DFT results

1. the gas-phase dissociative electron attachment e⁻ + SiH(NiPr2) → Si(NiPr2)⁻ + H: PBE0-D3(BJ)//ωB97X-D3(BJ) (remark: not checked against measurements; a ground state's spin is unsure) thermochemical threshold energy at 0 K 2.84 eV
2. low-density a-InGaZnO₄ model with ρ = 5.24 g·cm⁻³, O atom (of a hydroxyl; neighbours Zn at 1.97 Å (which has 4 O), Zn at 2.17 Å (4 O), In at 2.20 Å (5 O); H at 0.970 Å; 0.97 Å from the defect) at interstitial H (charge +1; as a hydroxyl; nearest metals Zn at 2.4 Å, In at 2.6 Å, Zn at 2.6 Å, Zn at 2.8 Å and In at 2.9 Å): r2SCAN ΔSCF (remark: a learned potential made the glass; without the cell's charged background, about 0.2 eV higher per unit of positive charge) core-level O 1s binding-energy shift (relative to its element's mean in the defect-free film) 2.18 eV
3. hydroxylated monoclinic HfO₂(1̄11) surface (2.3 terminal OH/nm², 2.3 bridging OH/nm²), C atom (in C13H17HfO; bonded to H, 2 C and Hf; one of 8 alike) of the adsorbed product of the step O-H* + Hf(MeCp)2Me(OMe) → O-Hf(MeCp)2(OMe)* + CH4, coverage = 0.76/nm2: HSE06 ΔSCF on r2SCAN+rVV10 geometries (remark: not checked against measurements; the product may have lower forms) core-level C 1s binding-energy shift (relative to C bonded to H, 2 C and Hf in gaseous Hf(MeCp)2Me(OMe), 1.42, 1.42 and 2.50 Å from its heavy neighbours) -0.02 eV
4. Si(OH)₃-N(SiH₃)₂ + 2 HF reaction in water (Si–N cleavage, silicon nitride cluster model), extra explicit H2O: 3, etchant: 1 mol/L, preassociated, mechanism: associative: ωB97M-V/SMD//B3LYP-D4 (remark: this method missed its lab check) Gibbs energy of the reactant complex relative to the separated reactants (25 °C) 30.1 kJ/mol, Gibbs energy of the first transition state relative to the separated reactants (Si-F forms, 25 °C) 62.8 kJ/mol, Gibbs energy of the first intermediate relative to the separated reactants (adduct, 25 °C) 38.7 kJ/mol, Gibbs energy of the second intermediate relative to the separated reactants (adduct, 25 °C) 23.7 kJ/mol, Gibbs energy of the third transition state relative to the separated reactants (H transfer, 25 °C) 53.2 kJ/mol, Gibbs energy of the third intermediate relative to the separated reactants (adduct, 25 °C) 39.6 kJ/mol
5. MgO [Fm-3m], N on O's site, charge +1, 2 unpaired electrons: HSE06 distance from N to Mg (the 6 nearest Mg) 2.20 Å, stretching force constant between N and Mg (the 6 nearest Mg) 2.1 eV/Å²
6. substitutional Sc on the Al site at the Al₃Sc(111)/Ti(0001) coincidence interface, substituting for Al 1.2 Å from the interface plane, one antisite atom per 0.87 nm², matched at 1:4 surface cells, rotated by 0°, Ti strained by -1.6% and -1.6%: r2SCAN (remark: not checked against measurements; an idealized interface, with no sites tried inside the Ti) segregation energy from a substitutional site in bulk Al3Sc (negative if bound) 0.05 eV
7. O vacancy near the interface of SiO₂ on the (0001) and (000-1) faces of 4H-SiC, 0.9 Å into the amorphous SiO2 from interface 1, the Si face, (0001), of 4H-SiC against SiO2, total charge 0, reaction: Si-Si + H2 → Si-H + H-Si: HISS (remark: one path at one site in one model; may include a change elsewhere in the stack; not checked against measurements) energy of the initial state relative to the neutral site alone and H2 in the gas 0.84 eV, energy of the transition state relative to the neutral site alone and H2 in the gas 2.44 eV, energy of the final state relative to the neutral site alone and H2 in the gas -0.33 eV
8. H-terminated Si(100)-(2×1), one H per dimer atom, etch step (*Si)SiI3 + I(g) → *Si• + SiI4(g) (I• breaking the last Si-Si back bond; once the site has reacted with 2 HI), surface unit cell of 1.18 nm²: HSE06-D3(BJ)//r2SCAN+rVV10 (remark: this method missed its lab check on barriers; a barrierless path may exist; a lower path may exist; its electronic state is in doubt; other bonds change too; semilocal DFT tends to lower or remove radicals' barriers) activation barrier (from the adsorbed state) 1.45 eV, reverse barrier (from the adsorbed products) 2.09 eV
9. pair of neutral Cr and Y atoms in vacuum, spin-polarized (unrestricted), lowest state found: scalar-relativistic r2SCAN net number of unpaired spins (0.25 Å apart) 1, net number of unpaired spins (0.3 Å apart) 3, net number of unpaired spins (0.35 Å apart) 5, net number of unpaired spins (0.4 Å apart) 5, net number of unpaired spins (0.45 Å apart) 5, net number of unpaired spins (0.5 Å apart) 1
10. pair of neutral H and Y atoms in vacuum, lowest-energy state found, zero impact parameter, as a function of c.m. collision energy: scalar-relativistic r2SCAN (remark: not checked against measurements) distance of closest approach (at 1000 eV) 0.1792 Å, distance of closest approach (at 3000 eV) 0.0947 Å
11. rutile TiO₂, P42/mnm film in (111) orientation, epitaxial strain η = 0%, ideal rutile axes labeled so that a ≤ b: PBEsol on r2SCAN+rVV10 geometries (remark: not checked against measurements) mean Born effective charge of Ti along a 6.29 e, mean Born effective charge of Ti along b 6.29 e, mean Born effective charge of Ti along c 7.65 e, mean Born effective charge of O along a -3.14 e, mean Born effective charge of O along b -3.14 e, mean Born effective charge of O along c -3.83 e
12. gaseous GeCl(NMe2)2⁺, singlet, cation of: chlorobis(dimethylamido)germanium: ωB97X-D3(BJ) Hirshfeld charge on the Ge atom 0.66 e, Hirshfeld charge on the Cl atom 0.01 e, Hirshfeld charge on each dimethylamido ligand 0.16 e
13. Ruddlesden-Popper Ba3Ti2O7, (001) film at +2% biaxial strain, space group Fmm2, the ideal Ruddlesden-Popper cell's axes a ≤ b: PBEsol (remark: not checked against measurements) lattice constant a 4.074 Å, lattice constant b 4.074 Å, lattice constant c 20.793 Å, volume per formula unit 172.60 Å³, mean bond angle at the anions that join octahedra 172.8 degrees
14. Cu6 cluster on a (101)-oriented α-cristobalite SiO₂ substrate with an areal density of 4.9 Si-CH₃/nm², lowest-energy structure found, unreacted with the surface: HSE06+D3(BJ)//r2SCAN+rVV10 (remark: the same calculation in r2SCAN+rVV10 missed its lab check) binding energy per atom against isolated adatoms (positive if bound) 1.60 eV, binding energy per atom against free atoms (positive if bound) 1.84 eV, energy to split into adsorbed clusters of 4 and 2 atoms 1.74 eV
15. Au substituting for Ta in amorphous Ta₅₀N₃₂O₁₈, mean value over the sites sampled: PBEsol on r2SCAN geometries (remark: not checked against measurements; a learned potential made the glass; only 1 site gave a value; sites were chosen for an easy hop of the host's atom) activation energy of the vacancy hop relative to Ta's own (barrier difference less binding) 0.13 eV
16. gas-phase abstraction reaction of H atoms with AlH(CH₃)₂ to give AlH(CH₂)(CH₃) and H₂: ωB97X-D3(BJ) activation entropy at 298 K and 1 bar (from separated reactants, doublet path) -90.5 J/(mol K), zero-point contribution to the activation enthalpy (from separated reactants, doublet path) -5.0 kJ/mol
17. pair of neutral As and Se atoms in vacuum, lowest-energy state found, zero impact parameter, as a function of c.m. collision energy: scalar-relativistic ωB97M-V (remark: not checked against measurements) distance of closest approach (at 1000 eV) 0.603 Å, distance of closest approach (at 3000 eV) 0.419 Å
18. fragmentation of an isolated SiH₃(OAc) molecule into SiH₃⁻ and OAc upon electron attachment: ωB97M-V//ωB97X-D3(BJ) (remark: not checked against measurements) thermochemical threshold energy at 0 K 3.51 eV
19. beta-Si3N4 [P63/m], vacancy of N next to a vacancy of Si, in its lowest form at each charge: DD-r2SCAN (remark: the supercell may bias an open shell's anisotropy; not checked against measurements) slope of the formation energy with tensile biaxial strain in the (001) plane (charge 0) -184 meV/%, slope of the formation energy with tensile strain under uniaxial stress along [100] (charge 0, minimum over orientations) -127 meV/%, slope of the formation energy with tensile strain under uniaxial stress along [100] (charge 0, maximum over orientations) 7 meV/%
20. interstitial hydrogen near the interface between amorphous HfO₂ and the underlying amorphous In₃GaZn₂O₈, distance to interface 1 = 3.0 Å, in a-In₃GaZn₂O₈, CN(O) = 1 at q = +1, CN(Hf) = 1 and CN(Zn) = 1 at q = -1: HSE06 (remark: one site in one model; one charge is only metastable; this method missed its lab check) transition level above valence band of amorphous In3GaZn2O8 (+1/0) 5.32 eV, transition level below conduction band of amorphous In3GaZn2O8 (+1/0) -3.06 eV, transition level above valence band of amorphous HfO2 (+1/0) 5.62 eV, transition level below conduction band of amorphous HfO2 (+1/0) -0.07 eV
21. the reaction ScHCl2* → ScCl2* + H* on Al/Sc-terminated Al3Sc(111): harmonic transition-state theory on rev-vdW-DF2 (remark: this method missed its lab check on barriers) log10 of the forward rate constant in s⁻¹ (200 °C) 11.3, log10 of the forward rate constant in s⁻¹ (300 °C) 11.6, log10 of the forward rate constant in s⁻¹ (400 °C) 11.9, log10 of the backward rate constant in s⁻¹ (300 °C, per site at unit coverages) 10.8
22. bare W(110), reaction Ta(NtBu)(NMe2)3 → Ta(NtBu)(NMe2)2* + NMe2* (Ta(NtBu)(NMe2)3 = (tert-butylimido)tris(dimethylamido)tantalum) at a full inhibitor layer of butanethiol (bound by BuSH → C4H9* + S* + ½ H2; 2.7 per nm²), less one molecule per cell,, 1.48 nm² cell: optB88-vdW//r2SCAN+rVV10 (remark: not checked against measurements; a higher saddle may lie on the way; the inhibitors move aside, over an unknown barrier) transition-state energy (relative to the separated reactants) -1.06 eV, activation barrier (from the adsorbed state) -0.05 eV, shift of the transition-state energy by the inhibitor (inhibited less uninhibited surface, each at its best site) 2.66 eV
23. aniline adsorbed on bare monoclinic ZrO2(-111), molecular adsorption, coverage 0.75 nm⁻²: RPA+rSE@PBEsol//r2SCAN+rVV10 (remark: not checked against measurements) adsorption energy (negative if bound) -1.75 eV
24. gas-phase DEA reaction CH₂=CF + e⁻ → C₂HF + H⁻, parent molecule: 1-fluorovinyl radical: CCSD(T)//ωB97X-D3(BJ) (remark: not checked against measurements) thermochemical threshold energy at 0 K 1.43 eV
25. amorphous ternary oxide containing indium and gallium in a mole ratio of 1 to 2, O atom (bonded to 2 In and 1 Ga; to 2 In and 2 Ga without the defect; 2.84 Å from the defect) at an O vacancy holding two H (charge 0; as two H on metals; the missing O was bonded to 1 In and 2 Ga; nearest metals Ga at 1.9 Å, In at 2.4 Å, In at 3.1 Å, Ga at 3.3 Å and Ga at 3.4 Å): r2SCAN (remark: not checked against measurements; a learned potential made the glass; includes a lasting rearrangement of the glass; with the core hole its sign may differ) initial-state O 1s binding-energy shift (relative to its element's mean in the defect-free film) -0.25 eV, initial-state O 1s binding-energy shift (relative to the same atom without the defect) -0.26 eV
26. unsupported (101) nanosheet comprising 2 cationic layers of t-Hf₀.₅Zr₀.₅O₂ (P42/nmc), 4 H₂O adsorbed on each side of the slab per 45 Å² cell, Hf and Zr on alternating planes, indexed to a 3.6 × 3.6 × 5.2 Å bulk cell: r2SCAN+rVV10 (remark: not checked against measurements) effective coordination number in cation layer 1 (counted from the surface, mean of both faces) 5.85
27. wurtzite GaN, Cu_Ga defect, charge -1, spin 1/2, about Cs symmetry, nucleus: Ga with 4 N at 1.92 to 1.97 Å, 3.14 Å from the atom with the most spin, mean of 2 alike: PBEsol on HSE06 geometries (remark: not a gapped ground state in this method; the isotropic part lacks core polarization) isotropic ⁶⁹Ga hyperfine coupling a -22.9 MHz, axial ⁶⁹Ga hyperfine coupling b (A∥ = a + 2b) 0.71 MHz
28. cubic Al [Fm3̄m, No. 225], decohesion at a (111) layer of copper atoms substituting for aluminum, Cu areal density 3.63 nm⁻², i.e. 1 per 4 in-plane primitive cells, uncharged cell, interlayer spacing 2.30 Å at the cut: r2SCAN (remark: not checked against measurements) relaxed work of separation (both faces together) 1.925 J/m²
29. atom of carbon in place of silicon at the coincidence boundary between (0001)-oriented ruthenium and the Si-terminated (111) face of CoSi₂, substituted for Si at a distance of 0.3 Å from the interface, solute areal density 1/(0.86 nm²), lattice-matched with 7:13 surface cells at a relative rotation of 5.2°, Ru lattice strained 2% and 2%: r2SCAN (remark: not checked against measurements; an idealized interface, with no sites tried inside the Ru; the solute relaxes over 1 Å off that site) segregation energy from a substitutional site in bulk CoSi2 (negative if bound) -1.28 eV
30. wurtzite AlN [P63mc], V on Al's site, charge +2, no free-carrier scattering, 1e20 defects/cm³, averaged over directions: HSE06 (partly with r2SCAN force constants) + T-matrix and Boltzmann transport (remark: the same calculation in r2SCAN missed its lab check on dopants that give free carriers; the defect's scattering is probably a little low) lattice thermal conductivity at 300 K (with only the defect's force-constant change) 253 W/(m K)
31. interstitial hydrogen impurity at the (011) twin interface in C54 TiSi₂, 0.88 solute atoms nm⁻², cell setting with a shortest and c longest: LAK + Landauer transport (remark: the same calculation in r2SCAN missed its lab check on pure metals' clean boundaries; may not be converged) specific resistance added to the clean boundary's -0.032 fΩ m², specific resistance 0.779 fΩ m², mean electron reflection probability 32.4 %, Landauer conductance per area 0.4160 ×10¹⁵ S/m²
32. reaction CoCl(CO)(g) + e⁻ → CoCl(g) + CO⁺(g) + 2e⁻: B2GP-PLYP-D3(BJ)//ωB97X-D3(BJ) (remark: not checked against measurements; spin-contaminated; an electronic state is unsure) thermochemical threshold energy at 0 K 16.69 eV